Task: estimate the HSE06 result for orthorhombic cadmium beryllium sulfide (CdBeS$_{2}$) (space group Pna2$_{1}$) (carriers: holes).
Answer: hole mass in HSE06, in the lightest direction 0.68 mₑ, hole mass in HSE06, in the heaviest direction 1.68 mₑ, assured density-of-states mass of the holes in HSE06 1.08 mₑ, complexity factor of the holes in HSE06 1.1, assured complexity factor of the holes in HSE06 1.1 and least vertical distance from the holes' band to the next, near its edge, in HSE06 0.03 eV

Task: estimate the r2SCAN+rVV10 result for the (10$\bar{1}$) surface plane of realgar (As$_{4}$S$_{4}$).
Answer: surface energy 0.2 J/m²

Q: What does HSE06 give for orthorhombic Zn$_{2}$SnSiN$_{4}$ (space group Pmn2$_{1}$)?
A: The theoretical least direct gap is 2.59 eV and the theoretical band gap with spin-orbit coupling is 2.59 eV.

Task: estimate the r2SCAN+U result for interstitial fluorine ($\mathrm{F_{i}}$) in orthorhombic gadolinium tungsten oxide (Gd$_{2}$WO$_{6}$) (space group P2$_{1}$2$_{1}$2$_{1}$).
Answer: binding energy of one added F atom 0.88 eV, volume that one added F atom takes up 7.8 Å³ and change of the cell's net moment with one F atom added 1 μB

Task: estimate the r2SCAN result for orthorhombic rhodium telluride (Rh$_{3}$Te$_{2}$) (space group Cmcm).
Answer: energy of formation -0.3 eV per atom

Task: estimate the HSE06, as a correction to r2SCAN+rVV10 result for the (11$\bar{1}$) surface plane of monoclinic Cu$_{2}$Ga$_{2}$TeSe$_{3}$ (space group C2).
Answer: ionisation energy by HSE06 5.48 eV and electron affinity by HSE06 4.14 eV

Q: What does r2SCAN give for triclinic Sm$_{2}$As$_{4}$O$_{9}$ (space group P$\bar{1}$)?
A: The density is 5.33 g/cm³ and the energy above competing phases is -4 meV/atom.

Task: estimate the r2SCAN result for tetragonal intermetallic MnRhAl$_{2}$ (space group I4/mmm).
Answer: density 6.44 g/cm³, energy above competing phases 53 meV/atom, cohesive energy 4.66 eV/atom and states at Fermi level 0.38 per eV per atom

Task: estimate the PBEsol result for orthorhombic scandium cobalt silicide (ScCoSi) (space group Pnma).
Answer: shear modulus 84 GPa and Young's modulus 212 GPa

Q: What does r2SCAN+rVV10 give for the (11$\bar{2}$6) surface plane of rhombohedral intermetallic BaCu$_{2}$Ga (space group R$\bar{3}$m)?
A: The work function is 3.0 eV.

Task: estimate the HSE06 with spin-orbit coupling result for perovskite SrBiO$_{3}$.
Answer: theoretical band gap 1.1 eV

Task: estimate the r2SCAN+rVV10 result for tetragonal terbium tin telluride (Tb$_{5}$SnTe$_{4}$) (space group I4/m) (remark: 4f levels left out).
Answer: theoretical band gap 0.0 eV

Q: What does r2SCAN give for the (110) surface plane of tetragonal intermetallic TaPd (space group P4/nmm) (remark: on (110), nearest to Ta)?
A: The energy of H2's fragments side by side in r2SCAN is -2.07 eV.

Task: estimate the r2SCAN result for the (331) surface of HoPtSb (space group F-43m) (remark: may be polar).
Answer: surface energy 1.4 J/m²

Q: What does the study of doping limits (r2SCAN+rVV10, against HSE06's band edges) give for monoclinic silver palladium platinum sulfide (Ag$_{2}$PdPt$_{3}$S$_{8}$) (space group P2/m)?
A: The n-type doping limit below the conduction-band bottom is -0.52 eV and the p-type doping limit above the valence-band top is -0.04 eV.

Task: estimate the r2SCAN result for the neutral sulfur vacancy ($\mathrm{V_{S}}$) in orthorhombic CuGeAsS (space group Pca2$_{1}$).
Answer: change of the net moment by a vacancy 0.00 μB